Simulation summary

Sr2MgPb3 (Cm)
functional: r²SCAN+rVV10
calculated band gap: 0.0 eV

SiSn (F-43m)
functional: SCAN0
calculated band gap: 1.8 eV

La₃Ni₂N₆ (#139)
functional: DFT-HSE06
calculated band gap: 0.0 eV

Y₃Sc₃Al₂N₈ (#160)
functional: DFT-HSE06
calculated band gap: 1.1 eV

Pb₂SnS₃ (#38)
functional: DFT (LDA)
calculated band gap: 0.5 eV

Mo₃Se₄Te₂ (#156), at 2 GPa
functional: evGW0@r²SCAN
calculated band gap: 1.2 eV

TiIr₂B₄ (#71)
functional: DFT (LDA)
calculated band gap: 0.0 eV

Al₂GaP₂As (#71), at 10 GPa
functional: DFT-r2SCAN
calculated band gap: 0.0 eV